First-principles data

Q: What does PBEsol on HSE06 geometries give for a defect pair of a Si substitutional on B and H in an interstitial position in h-BN (at the measured lattice, charge +1, spin 1/2, about Cs symmetry, nucleus: N with 3 B at 1.45 to 1.46 Å, 2.84 Å from the atom with the most spin) (remark: this charge is never the stable one)?
A: The ¹⁴N isotropic hyperfine coupling constant is 15.9 MHz, the ¹⁴N anisotropic hyperfine constant b (A∥ = a + 2b) is 4.81 MHz, the quadrupolar coupling constant C_Q for nitrogen-14 is 0.43 MHz and the integrated spin magnetization in the atom's Voronoi volume is 0.099 electrons.

Task: estimate the r2SCAN on HSE06 geometries result for a defect pair of a Ge substitutional on Ga and a Mn substitutional on Ga in hexagonal GaN (charge +1, spin 2, about C1 symmetry, nucleus: N with 1 Mn at 1.92 Å and 3 Ga at 1.97 Å, 1.92 Å from the atom with the most spin) (remark: in a test radical the isotropic part was over 25% off the all-electron value).
Answer: ¹⁴N isotropic hyperfine coupling constant -2.39 MHz and ¹⁴N anisotropic hyperfine constant b (A∥ = a + 2b) -1.55 MHz

Q: What does DD-PBE0 on HSE06 geometries give for a Sr substitutional on Al in wurtzite AlN (charge +2, spin 3/2, about Cs symmetry, nucleus: N with 4 Al at 1.85 to 1.91 Å, 2.78 Å from the atom with the most spin, mean of 2 alike) (remark: the ground state is unsure)?
A: The ¹⁴N isotropic hyperfine coupling constant is 1.35 MHz, the ¹⁴N anisotropic hyperfine constant b (A∥ = a + 2b) is 1.13 MHz and the integrated spin magnetization in the atom's Voronoi volume is 0.059 electrons.

Q: What does DFT-HSE06 give for a defect pair of an O substitutional on N and a Si antisite on the N site in β-Si₃N₄ (charge -1, spin 1/2, on the N site with 3 Si at a mean 1.74 Å and the N site with 3 Si at a mean 1.74 Å, about C1 symmetry, nucleus: N with 3 Si at 1.72 to 1.78 Å, 1.78 Å from the atom with the most spin)?
A: The ¹⁴N isotropic hyperfine coupling constant is 15.1 MHz, the ¹⁴N anisotropic hyperfine constant b (A∥ = a + 2b) is 1.79 MHz, the quadrupolar coupling constant C_Q for nitrogen-14 is -2.22 MHz, the asymmetry parameter of the electric-field-gradient (EFG) tensor is 0.16, the integrated spin magnetization in the atom's Voronoi volume is 0.040 electrons and the N_s↑ − N_s↓ in the atom's PAW sphere is 0.005 electrons.